Simulation summary

When the gas-phase reaction Zr(MeCp)(OiPr)3 → Zr(MeCp)H(OiPr)2 + Me2CO is calculated with transition-state theory on ωB97M(2)//ωB97M-V (remark: not checked against measurements; the saddle lies below the separated products), the log10 k∞ (s⁻¹) at 200 °C is -9.3, the log10 k∞ (s⁻¹) at 300 °C is -5.5 and the log10 k∞ (s⁻¹) at 400 °C is -2.8.
When Er-substituted, oxygen-deficient TiO2 (α-PbO2 type, 2 Ti replaced and 1 O removed per 12 f.u.) (most stable arrangement identified, cell fully relaxed at 0 GPa) is calculated with LDA (remark: the same calculation in r2SCAN+rVV10 missed its lab check; the rutile cell can't hold a distortion that may lower it; the α-PbO2-type cell is partly reconstructed; these methods wrongly put other TiO2 phases below rutile; the α-PbO2-type cell's phonons weren't tested), the energy relative to rutile is -83.8 meV per formula unit.